1. MnSbS2Br in C2/m, 121Sb Mössbauer spectrum: r²SCAN+rVV10 isomeric shift of Sb referred to InSb -6.45 mm/s, eQV_zz(Sb) 9.02 mm/s, EFG tensor eigenvalue Vzz for Sb -20.6 ×10²¹ V/m², asymmetry parameter of the electric field gradient at Sb 0.12
2. Sc8Ge3SbTe4 in R-3m, 121Sb Mössbauer spectrum: r2SCAN isomeric shift of Sb referred to InSb 1.42 mm/s, eQV_zz(Sb) -0.07 mm/s